Simulation summary

Compound; Functional; Remark; Valence offset (film less substrate) [eV]; Conduction offset (film less substrate) [eV]
F-43m CuI(110) on Pnma Sr3GeO(100); r2SCAN+rVV10 with HSE06 band edges; -; -2.09; -0.19
tetragonal copper gallium telluride (103) grown on tetragonal silver aluminum selenide (103); r2SCAN+rVV10 with HSE06 band edges; not checked against measurements; 1.22; 0.10